Computed values

ordered Cd₀.₇₅Zn₀.₂₅S₀.₁₂₅Se₀.₈₇₅ [P3m1], point defect Vac(Cd)× (site 4 of 6), supercell of 48 atoms | DFT-PBEsol | calculated widest gap near the Fermi level 0.476 eV | calculated gap between filled and empty levels 0.000 eV
ordered In₀.₈Ga₀.₂P₀.₄As₀.₆ [C2] | MS-PBEl (remark: doubtful: it includes the strain energy of another functional's geometry) | formation energy -0.25 eV per atom
intermetallic MgHf₅Ir₆(001) slab [Immm], 19.6 Å thin film | rev-vdW-DF2 | work function 4.77 eV
barium strontium magnesium silicide Ba₄Sr₃MgSi₄ [Pm] | optB88-vdW (remark: doubtful: it includes the strain energy of another functional's geometry) | formation energy -0.53 eV per atom
Nb₃SeS [Cmcm] | MACE-MPA-0 (machine-learned potential) (remark: doubtful: it includes the strain energy of another functional's geometry) | formation energy -0.71 eV per atom
Ba2Au4Zn3Ga [P-4m2], neutral H interstitial, 30-atom cell | DFT (r2SCAN) | largest shift of a host atom 0.200 Å
Ag2Cd4InGaSe8 [Amm2] | HSEsol | calculated band gap 1.15 eV
intermetallic FeNi₂(001) slab [Cmcm], 5.2 Å thin film | hybrid DFT (HSE06) | calculated band gap 0.00 eV